DFT results

Task: estimate the PET-OMat-S (machine-learned potential) result for orthorhombic ScCoH₂ [Pmmm] (remark: without LO-TO splitting).
Answer: highest Γ-point phonon frequency 1509 cm^-1

Q: What does CHGNet 0.3.0 (machine-learned potential) give for cubic RuSi₂ [Fm3̄m] (in the unit cell of CoSi₂) (remark: without LO-TO splitting)?
A: The highest Γ-point phonon frequency is 175 cm^-1.

Q: What does DFT-PBEsol give for WC-type TaN (under biaxial strain of +2.4% in the (0001) plane) (remark: without LO-TO splitting)?
A: The highest Γ-point phonon frequency is 524 cm^-1.

Q: What does SevenNet-0 (machine-learned potential) give for trigonal Ni₃PtSeTe₃ [P3m1] (remark: without LO-TO splitting)?
A: The highest Γ-point phonon frequency is 197 cm^-1.

Q: What does MACE-MPA-0 (machine-learned potential) give for a sheet of TaWS4 (+0.75% uniaxial strain in its plane, at right angles to a shortest lattice vector) (remark: without LO-TO splitting)?
A: The highest Γ-point phonon frequency is 384 cm^-1.

Task: estimate the DFT-PBEsol result for a 2D sheet of BiTeI (strained -1% along both in-plane axes) (remark: without LO-TO splitting).
Answer: highest Γ-point phonon frequency 159 cm^-1

Q: What does Stillinger-Weber (force field) give for trigonal Cd₆SeS₂Te₃ [P31m] (remark: without LO-TO splitting)?
A: The highest Γ-point phonon frequency is 340 cm^-1.

Q: What does SevenNet-0 (machine-learned potential) give for hexagonal CuFe [P6̄m2] (remark: without LO-TO splitting)?
A: The highest Γ-point phonon frequency is 231 cm^-1.